Calculated properties

r2SCAN meta-GGA predicts that a ruthenium substitutional (Ru_Ta) in Ta in Im-3m, No. 229 (remark: not checked against measurements) has a solution energy of Ru relative to bulk Ru of -1.27 eV.